First-principles data

r²SCAN+rVV10 run on rhombohedral Y2BiTe (yttrium bismuth telluride) (#166) finished: shear elastic modulus = 36.3 GPa, tensile modulus = 91.6 GPa, negative ratio of transverse to axial strain = 0.26, mass density = 7.10 g/cm³, bulk modulus (K) = 63.6 GPa, universal anisotropy factor A_U = 1.8
r2SCAN run on tetragonal La2IrAu3Ge4 (lanthanum iridium gold germanide) (#99) finished: free-carrier plasma energy without interband screening = 4.37 eV, minimum Drude plasma frequency over polarization directions = 3.41 eV, lowest plasmon energy = 13.43 eV, solar absorptivity of the opaque material = 45 %, daylight transmittance of a 10 nm film = 29 %, width of the hyperbolic region = 0.00 eV